Hf5Ru3 (P4/mmm, tetragonal) by r2SCAN-L → formation energy -0.59 eV atom⁻¹
MgZn5Se2Te4 (P3m1), +2.25% uniaxial strain along [1-100] by r2SCAN → strain energy 2.559 meV atom⁻¹, σ_uniaxial (tensile > 0) 1.363 GPa
CdHg3S4 (R3m) by HSE06 → theoretical smallest valence-to-conduction band gap at the same k-point 0.708 eV
KHCl2 (P21/m, monoclinic) by r2SCAN+rVV10 → average volume per atom 24.7 Å³ per atom
Cd6TiO8 (Fm-3m, cubic), pressure: 6 GPa by HSE06 → unit-cell parameter a 9.205 Å, density ρ 7.241 g cm⁻³, ⟨d_NN⟩ 2.151 Å, minimum distance from Cd to its nearest neighbors 2.301 Å, maximum first-shell Cd–neighbour separation r_max 2.324 Å, volumetric change -3.962 %
Pb5CdSeTe5 (P3m1, trigonal), under biaxial strain of -2.4% in the (0001) plane by HSE03 → theoretical band gap 0.58 eV
Ag4Cu3Al (I4/mmm, tetragonal), same cell size and shape as Pt4Cu3Al by LAK → density of states within about 0.2 eV of the Fermi energy 0.282 states/eV per atom
Sr2CaRuO6 (I4/m) by r2SCAN+SOC → total magnetic moment per atom 0.20 μ_B/atom
NaLiV2S4 (P-3m1, trigonal), same cell size and shape as NaLiTa2S4 by r2SCAN → elastic constant C33 117.9 GPa, elastic constant C44 34.92 GPa, Poisson's ratio from the Hill-averaged bulk and shear moduli 0.184, longitudinal wave speed c_L in a polycrystal 6.086 km s⁻¹, polycrystalline transverse sound velocity 3.787 km s⁻¹, Debye characteristic temperature from elastic data 486.6 K
CrFe2Ni9 (P4/mmm, tetragonal) by WC → density of states within about 0.4 eV of the Fermi energy 1.032 states/eV per atom, degree of spin polarisation around E_F -10.99 %, highest spin magnetic moment among all atomic sites 2.908 μB
Hf3ZrS8 (R-3m, rhombohedral), under uniaxial strain of +1.2% in the [1-100] direction by SevenNet-l3i5+D3(BJ) (machine-learned potential) → strain energy 1.129 meV atom⁻¹, σ_uniaxial (tensile > 0) 1.364 GPa
aluminium arsenate (C2221, orthorhombic), same cell size and shape as GaAsO4 by SevenNet-l3i5+D3(BJ) (machine-learned potential) → G_VRH 22.56 GPa, VRH Young's modulus 46.89 GPa, Poisson's ratio from the Hill-averaged bulk and shear moduli 0.039, longitudinal wave speed c_L in a polycrystal 3.864 km s⁻¹, polycrystalline transverse sound velocity 2.676 km s⁻¹, Debye characteristic temperature from elastic data 354.7 K